Simulation summary

With TM, we obtain for Ta4Nb2C3 (P31m) a mean atomic volume of 13.8 Å³/atom.
Calculations on ScMn2Si2 (I4/mmm) with r²SCAN (remark: doubtful) yield a mean atomic volume of 14.7 Å³/atom.
Calculations on ZrTi2N3 (P4/nmm) with r2SCAN+SOC yield a mean atomic volume of 10.5 Å³/atom.
With GGA-PBEsol, we obtain for NiSn4 (I4/mmm) (+2.4% biaxial strain in the (001) plane) a mean atomic volume of 24.1 Å³/atom.
Calculations on RbCsAg3AuP2 (Cm) with optB86b-vdW yield a mean atomic volume of 31.8 Å³/atom.
With GGA-PBEsol, we obtain for NaPbIrH6 (P3m1) a mean atomic volume of 11.3 Å³/atom.
Calculations on KBeAs (P-6m2) with MACE-MPA-0 (machine-learned potential) yield a mean atomic volume of 23.5 Å³/atom.
Calculations on NbIr5 (Cmmm) with HSE12s yield a mean atomic volume of 14.3 Å³/atom.